DFT results

We ran DFT-r2SCAN on a neutral Ag vacancy in AuAg2Sn in P4/mmm (32-atom cell) and found that its DOS near E<sub>F</sub> (about ±0.4 eV) is 0.313 states/eV per atom.
When MnPt<sub>3</sub> in P6<sub>3</sub>/mmc is calculated with DFT-r2SCAN, the E<sub>form</sub> is -0.45 eV/atom.
We ran DFT-r2SCAN on the Ca<sub>W</sub> defect (12-fold site) in wolfram in Pm-3n (1 of 32 replaced) and found that its length of lattice vector a is 5.076 Å, its mean dopant–neighbour distance over the 12 closest atoms is 2.919 Å and its lattice volume change on a per-atom basis is 1.315 %.
When CaGe<sub>2</sub>Zn<sub>3</sub> in C2/m is calculated with HSE12s, the DOS near E<sub>F</sub> (about ±0.4 eV) is 0.177 states/eV per atom.